Within r²SCANh, monoclinic Cd2 Hg1 Mg2 Te8 Zn3 (Cm) (remark: doubtful: it includes the strain energy of another functional's geometry) is found to have an energy relative to the composition-weighted average of MgCdHg2Te4 and MgCdZn2Te4 in their Pmm2 forms of 1.497 meV/atom.